BEEF-vdW predicts that Cu on the Pd site in tetragonal YPdZnGe2 [I-4m2] (substituted fraction x = 1/5) has a density of states within about 0.4 eV of the Fermi level of 0.236 states/eV per atom.
r²SCAN+SOC gives Cd on the Al site in tetragonal Ru2IrCuAl4 [P4/mmm] (substituted fraction x = 1/16) a density of states within about 0.4 eV of the Fermi level of 0.338 states/eV per atom.
r²SCAN+D3(BJ)-ATM predicts that Ga on the B site in tetragonal Mg2Ir5B2Ge [P4/mbm] (substituted fraction x = 1/8) has a density of states within about 0.4 eV of the Fermi level of 0.165 states/eV per atom.
DFT (PBEsol) predicts that triclinic ordered Ge1.75Si1.25C [P1] has a density of states within about 0.4 eV of the Fermi level of 0.188 states/eV per atom.